DFT results

Within HSE06 on r²SCAN+rVV10 geometries, a vacuum-separated HfO2 (001) slab containing 6 cation planes and constructed from the non-centrosymmetric orthorhombic structure (space group Pca2_1) (polar axis ∥ c, HCl coverage of 1 per 26 Å² cell on each face, face signs from as-cut P) (remark: not checked against measurements; the film left that phase as it relaxed, and what it became depends on the search; sensitive to the arrangement of H) is found to have a vacuum level at the polarization's positive face minus that at its negative face of 0.57 eV.
free-standing wz-AlN(0001) (bulk space group P6_3mc, thickness of 6 cation layers) (2×2 surface unit cell (33 Å²) with 3 each of NH2⁻ and H⁺ adsorbed on the positive and negative sides, respectively) was studied in PBEsol on r²SCAN+rVV10 geometries (remark: not checked against measurements; sensitive to the arrangement of H), where its vacuum level at the polarization's positive face minus that at its negative face equals 1.48 eV.
a vacuum-separated ZrO2 (101) slab containing 4 cation planes and constructed from the non-centrosymmetric orthorhombic structure (space group Pca2_1) (polar axis ∥ c, H2O adsorbed on both sides (3 per side per 37 Å² cell), the positive side losing 1 H⁺ per cell to the negative side) was studied in r²SCAN on r²SCAN+rVV10 geometries (remark: not checked against measurements; sensitive to the arrangement of H), where its vacuum level at the polarization's positive face minus that at its negative face equals -0.36 eV.
free-standing wz-GaN(0001) (bulk space group P6_3mc, thickness of 6 cation layers) (2×2 cell (35 Å²), adsorbed ion pairs at 3 per cell, F⁻ on the positive face, H⁺ on the negative face) was studied in LDA on r²SCAN+rVV10 geometries (remark: not checked against measurements; sensitive to the arrangement of H), where its vacuum level at the polarization's positive face minus that at its negative face equals 3.45 eV.